- Al2NP (Cm), (010) surface, 8.7 Å film: HISS electron affinity (EA) 3.7 eV
- Co3GaAl3 (R-3m): HSE DOS within ~0.4 eV of E_F 0.264 states/eV per atom, spin polarization around the Fermi energy 23.68 %, largest on-site spin moment 0.573 μB
- PbBPO5 (P3121), neutral Li interstitial, 24-atom cell: HSE computed widest band gap in the vicinity of the Fermi level 3.653 eV, computed gap between the highest occupied and lowest unoccupied levels 1.141 eV, net spin magnetisation per cell 1 μB, largest on-site spin moment 0.103 μB
- monoclinic CdPb3SSe3 (Cm): GGA-PBEsol computed VBM–CBM gap 0.6 eV
- orthorhombic Cu2GeHgS2Te2 (Fmm2): optB88-vdW heat of formation -0.2 eV per atom
- ScPtGa (Pnma), (010) surface, 6.5 Å film: r²SCAN DOS within ~0.2 eV of E_F 0.585 states/eV per atom
- tetragonal Al2MnPdPt2Ti2 (P-4m2): HISS DOS within ~0.4 eV of E_F 0.309 states/eV per atom
- A15 IrTi3, substitutional tantalum on the titanium site, 1 in 24: HSE12s DOS within ~0.4 eV of E_F 0.919 states/eV per atom
- monoclinic Ag2GeHgSe2Te2 (C2), substitutional nickel on the silver site, 1 in 8: GGA-PBEsol (remark: doubtful) net spin magnetisation per cell 0.130 μB, largest on-site spin moment 0.102 μB
- tetragonal NiTiZr2 (110) (P4mm), 4.4 Å film: AM05 DOS within ~0.2 eV of E_F 1.278 states/eV per atom
- tetragonal niobium oxide arsenate (100) (P4/n), 6.6 Å film: PET-OMat-S (machine-learned potential) surface formation energy 0.8 J m-2
- triclinic As3GaIn4P2 (P1), substitutional germanium on the phosphorus site (next to 1 Ga and 3 In), 1 in 6: mBEEF computed widest band gap in the vicinity of the Fermi level 0.291 eV, computed gap between the highest occupied and lowest unoccupied levels 0.000 eV